First-principles data

When Ga2In5Mg (I4/mmm) is calculated with r2SCAN, the absorption cross section per particle volume (C_abs/V) for a small sphere immersed in water, 400 to 700 nm is 3.7 μm²/μm³ and the absorption cross section per particle volume (C_abs/V) for a small sphere immersed in water, 700 to 1350 nm is 0.93 μm²/μm³. When TiAs2Te6 (C2/m) is calculated with r2SCAN+rVV10, the absorption cross section per particle volume (C_abs/V) for a small sphere immersed in water, 400 to 700 nm is 12 μm²/μm³ and the absorption cross section per particle volume (C_abs/V) for a small sphere immersed in water, 700 to 1350 nm is 5.1 μm²/μm³. When InZr2Y (P4/mmm) is calculated with r2SCAN, the absorption cross section per particle volume (C_abs/V) for a small sphere immersed in water, 400 to 700 nm is 19 μm²/μm³ and the absorption cross section per particle volume (C_abs/V) for a small sphere immersed in water, 700 to 1350 nm is 4.0 μm²/μm³. When CuRu3Sc4 (P4/mmm) is calculated with r2SCAN, the absorption cross section per particle volume (C_abs/V) for a small sphere immersed in water, 400 to 700 nm is 16 μm²/μm³ and the absorption cross section per particle volume (C_abs/V) for a small sphere immersed in water, 700 to 1350 nm is 6.5 μm²/μm³. When Sc2AuZn16 (R3m) is calculated with r2SCAN, the absorption cross section per particle volume (C_abs/V) for a small sphere immersed in water, 400 to 700 nm is 10 μm²/μm³ and the absorption cross section per particle volume (C_abs/V) for a small sphere immersed in water, 700 to 1350 nm is 5.1 μm²/μm³. When ZnTa5 (Cmmm) is calculated with r2SCAN, the absorption cross section per particle volume (C_abs/V) for a small sphere immersed in water, 400 to 700 nm is 13 μm²/μm³ and the absorption cross section per particle volume (C_abs/V) for a small sphere immersed in water, 700 to 1350 nm is 4.4 μm²/μm³. When Rh4YGe6 (I-42m) is calculated with r2SCAN, the absorption cross section per particle volume (C_abs/V) for a small sphere immersed in water, 400 to 700 nm is 9.4 μm²/μm³ and the absorption cross section per particle volume (C_abs/V) for a small sphere immersed in water, 700 to 1350 nm is 4.7 μm²/μm³. When Ga2Au4AgLa (R-3m) is calculated with r2SCAN, the absorption cross section per particle volume (C_abs/V) for a small sphere immersed in water, 400 to 700 nm is 22 μm²/μm³ and the absorption cross section per particle volume (C_abs/V) for a small sphere immersed in water, 700 to 1350 nm is 3.3 μm²/μm³. We ran r2SCAN+rVV10 on IrLaCa2 (Cmcm) and found that its absorption cross section per particle volume (C_abs/V) for a small sphere immersed in water, 400 to 700 nm is 23 μm²/μm³ and its absorption cross section per particle volume (C_abs/V) for a small sphere immersed in water, 700 to 1350 nm is 7.2 μm²/μm³. We ran r2SCAN on Zn2RhHf (Pmmn) and found that its absorption cross section per particle volume (C_abs/V) for a small sphere immersed in water, 400 to 700 nm is 12 μm²/μm³ and its absorption cross section per particle volume (C_abs/V) for a small sphere immersed in water, 700 to 1350 nm is 4.3 μm²/μm³. When Au2Cu4La3 (C2/m) is calculated with r2SCAN, the absorption cross section per particle volume (C_abs/V) for a small sphere immersed in water, 400 to 700 nm is 28 μm²/μm³ and the absorption cross section per particle volume (C_abs/V) for a small sphere immersed in water, 700 to 1350 nm is 3.3 μm²/μm³. When Zn2Cu3Ba (Cmcm) is calculated with r2SCAN, the absorption cross section per particle volume (C_abs/V) for a small sphere immersed in water, 400 to 700 nm is 24 μm²/μm³ and the absorption cross section per particle volume (C_abs/V) for a small sphere immersed in water, 700 to 1350 nm is 4.1 μm²/μm³. We ran r2SCAN on PdNiY (Imma) and found that its absorption cross section per particle volume (C_abs/V) for a small sphere immersed in water, 400 to 700 nm is 16 μm²/μm³ and its absorption cross section per particle volume (C_abs/V) for a small sphere immersed in water, 700 to 1350 nm is 4.2 μm²/μm³. We ran r2SCAN+rVV10 on SbAs2P (R3m) and found that its absorption cross section per particle volume (C_abs/V) for a small sphere immersed in water, 400 to 700 nm is 7.3 μm²/μm³ and its absorption cross section per particle volume (C_abs/V) for a small sphere immersed in water, 700 to 1350 nm is 2.9 μm²/μm³. We ran r2SCAN on Ba2Pd4Ge3Bi (P-4m2) and found that its absorption cross section per particle volume (C_abs/V) for a small sphere immersed in water, 400 to 700 nm is 29 μm²/μm³ and its absorption cross section per particle volume (C_abs/V) for a small sphere immersed in water, 700 to 1350 nm is 5.2 μm²/μm³. We ran r2SCAN on La8Co2Ru (C2/m) and found that its absorption cross section per particle volume (C_abs/V) for a small sphere immersed in water, 400 to 700 nm is 16 μm²/μm³ and its absorption cross section per particle volume (C_abs/V) for a small sphere immersed in water, 700 to 1350 nm is 4.3 μm²/μm³. When GaZn4Ti5 (P4/mmm) is calculated with r2SCAN, the absorption cross section per particle volume (C_abs/V) for a small sphere immersed in water, 400 to 700 nm is 16 μm²/μm³ and the absorption cross section per particle volume (C_abs/V) for a small sphere immersed in water, 700 to 1350 nm is 6.1 μm²/μm³. We ran r2SCAN on Ga8Pd3Sr3 (Immm) and found that its absorption cross section per particle volume (C_abs/V) for a small sphere immersed in water, 400 to 700 nm is 15 μm²/μm³ and its absorption cross section per particle volume (C_abs/V) for a small sphere immersed in water, 700 to 1350 nm is 4.6 μm²/μm³. When CuRhRuSi (F-43m) is calculated with r2SCAN, the absorption cross section per particle volume (C_abs/V) for a small sphere immersed in water, 400 to 700 nm is 18 μm²/μm³ and the absorption cross section per particle volume (C_abs/V) for a small sphere immersed in water, 700 to 1350 nm is 6.5 μm²/μm³. We ran r2SCAN on Ti6CP2 (P-62m) and found that its absorption cross section per particle volume (C_abs/V) for a small sphere immersed in water, 400 to 700 nm is 16 μm²/μm³ and its absorption cross section per particle volume (C_abs/V) for a small sphere immersed in water, 700 to 1350 nm is 3.5 μm²/μm³. We ran r2SCAN+rVV10 on InPd2BaSb (P4/nmm) and found that its absorption cross section per particle volume (C_abs/V) for a small sphere immersed in water, 400 to 700 nm is 28 μm²/μm³ and its absorption cross section per particle volume (C_abs/V) for a small sphere immersed in water, 700 to 1350 nm is 4.9 μm²/μm³. We ran r2SCAN on WTa6 (R-3) and found that its absorption cross section per particle volume (C_abs/V) for a small sphere immersed in water, 400 to 700 nm is 16 μm²/μm³ and its absorption cross section per particle volume (C_abs/V) for a small sphere immersed in water, 700 to 1350 nm is 5.2 μm²/μm³. We ran r2SCAN+rVV10 on Sr4SbAs2 (I-42d) and found that its absorption cross section per particle volume (C_abs/V) for a small sphere immersed in water, 400 to 700 nm is 5.3 μm²/μm³ and its absorption cross section per particle volume (C_abs/V) for a small sphere immersed in water, 700 to 1350 nm is 12 μm²/μm³. We ran r2SCAN on Al3Cu8Y3 (Immm) and found that its absorption cross section per particle volume (C_abs/V) for a small sphere immersed in water, 400 to 700 nm is 21 μm²/μm³ and its absorption cross section per particle volume (C_abs/V) for a small sphere immersed in water, 700 to 1350 nm is 3.7 μm²/μm³.